DFT results

With DFT-PBEsol, we obtain for MgNiH₂ (P4/mmm) (+3% biaxial strain in the (001) plane, other dimensions held) (remark: doubtful) a strain-induced change in total energy of 13.18 meV/atom and a mean biaxial stress (tension positive) of 8.428 GPa. With rigid-ion Morse (force field), we obtain for Mg₃MnO₄ (Pm3̄m) (-2% biaxial strain in the (001) plane) a strain-induced change in total energy of 8.248 meV/atom and a mean biaxial stress (tension positive) of -7.028 GPa. With DFT (r2SCAN), we obtain for NiAl₅ (C2/m) (+3% biaxial strain in the (001) plane) (remark: doubtful) a strain-induced change in total energy of 14.95 meV/atom. Calculations on AuSn₂Sb₂ (Aea2) (-2% biaxial strain in the (001) plane) with SevenNet-0 (machine-learned potential) yield a strain-induced change in total energy of 1.813 meV/atom and a mean biaxial stress (tension positive) of -0.486 GPa. With DFT-PBE, we obtain for 24R-SiC (+2.4% biaxial strain in the (0001) plane, other dimensions held) a strain-induced change in total energy of 20.80 meV/atom and a mean biaxial stress (tension positive) of 12.63 GPa. Calculations on Al₂NP (P3m1) (+0.75% biaxial strain in the (0001) plane) with DFT-PBE yield a strain-induced change in total energy of 1.091 meV/atom and a mean biaxial stress (tension positive) of 1.665 GPa. With r2SCAN+rVV10, we obtain for CuI (P4/nmm) (-1% uniaxial strain along [110]) a strain-induced change in total energy of -0.046 meV/atom and a uniaxial stress σ (positive in tension) of 0.056 GPa. Calculations on a nanosheet of In₃GaSe₄ (+4% biaxial strain in its plane) with PET-MAD-S 1.6+D3(BJ) (machine-learned potential) yield a strain-induced change in total energy of 23.44 meV/atom and a mean in-plane 2D stress (positive = tensile) of 2.543 N/m.